First-principles data

formula & symmetry & theory & result \\
\hline
NZP-type KHf$_2$P$_3$O$_{12}$ & - & DFT-r2SCAN & electron band mass 4.80 m₀ \\
C11H19NO & P-1 & r2SCAN+rVV10 & V$_{zz}$(O) -15.6 ×10²¹ V/m²; EFG asymmetry (O) 0.25; absolute value of eQV_zz/h at the oxygen nucleus 9.63 MHz; position of the highest-frequency peak in the oxygen NQR spectrum 2.85 MHz; V$_{zz}$(N) -6.44 ×10²¹ V/m²; EFG asymmetry (N) 0.38 \\
tetragonal Rh$_2$CuO$_4$ & - & DFT-r2SCAN & saturation magnetization 0.15 T; DOS spin polarization at E$_F$ -94 % \\
cubic RuFe$_4$Mn & F$\bar{4}$3m & DFT-r2SCAN & per-atom electron population of the occupied Mn(3d) states 5.4; DOS-weighted average of E − E$_F$ over occupied Mn 3d states -3.49 eV; per-atom electron population of the occupied Fe(3d) states 6.8; DOS-weighted average of E − E$_F$ over occupied Fe 3d states -2.61 eV; per-atom electron population of the occupied Ru(4d) states 7.5; DOS-weighted average of E − E$_F$ over occupied Ru 4d states -2.14 eV \\
orthorhombic Sn$_2$Ni$_2$VSc & Pmn2$_1$ & DFT-r2SCAN & m$_e$*[001] 0.91 m₀; electron mass parallel to the a-axis 1.4 m₀; electron mass parallel to the b-axis 2.8 m₀ \\
triclinic C$_{12}$H$_{12}$BN$_8$Tl & P$\bar{1}$ & r2SCAN+rVV10 & distance between the nearest carbon and hydrogen atoms 1.08 Å; distance between the nearest carbon and nitrogen atoms 1.32 Å; distance between the nearest boron and nitrogen atoms 1.54 Å; distance between the nearest thallium and nitrogen atoms 2.60 Å \\
tetragonal PdUSb$_2$ & P4/nmm & DFT-r2SCAN & mean atoms-in-molecules (AIM) basin volume for U 22.1 Å3; mean atoms-in-molecules (AIM) basin volume for Pd 18.7 Å3; mean atoms-in-molecules (AIM) basin volume for Sb 27.0 Å3 \\
rhombohedral Zn$_{16}$CuLa$_2$ & R3m & DFT-r2SCAN & ε$_1$ at 633 nm -4.4; ε″(633 nm) 31 \\